Calculated properties

DFT (r2SCAN) run on Li2HCl (space group R-3m), (10-10) surface, 6.7 Å film finished: CBM depth below vacuum = 1.4 eV
DFT (PBEsol) run on ordered Hf1.5Zr1.5AlN (space group Amm2), Ga on the Al site (site 1 of 2), doped with 25% gallium finished: lattice parameter along the a axis = 8.835 Å, b = 3.316 Å, cell length c = 11.35 Å, average bond length at the dopant site (8 nearest neighbors) = 2.845 Å, ΔV/V (per-atom volumes) = -0.498 %
rev-vdW-DF2 run on ordered ScGeSbTe1.5Se2.5 (space group Pm) finished: mean interatomic distance between tellurium and its 3 nearest neighbouring atoms = 2.888 Å, mean interatomic distance between selenium and its 3 nearest neighbouring atoms = 2.732 Å
MACE-MPA-0 (machine-learned potential) run on LaYO3 (lanthanum yttrium oxide) (space group P3m1), neutral missing Y atom, 30-atom supercell, referenced to the pure elements finished: defect formation energy = 9.7 eV
optB86b-vdW run on IrNbTa2 (space group Fm-3m) (remark: doubtful: it includes the strain energy of another functional's geometry) finished: formation energy per atom = -0.4 eV atom⁻¹
PET-MAD-S 1.6 (machine-learned potential) run on ordered In0.5Al0.5N (11-20) (space group P3m1), thickness t = 8.3 Å finished: surface energy σ = 1.6 J m⁻²
DFT (PBEsol) run on MnO4V (space group Cmmm) finished: magnetization M = 0.5 μB per atom
DFT (PBEsol) run on ordered Sn0.25Ge1.75C (space group Cm), Sb on the Ge site (site 1 of 7), 1 in every 21 substituted finished: ΔE_sub = 0.8 eV